RPBE run on P at the fcc Cu Σ5 (310)[001] symmetric tilt GB, 1 solute atom per 0.81 nm² (remark: the same calculation in r2SCAN missed its lab check) finished: impurity segregation energy from substitutional solution in bulk copper, energetically most favourable site (negative if bound) = -0.65 eV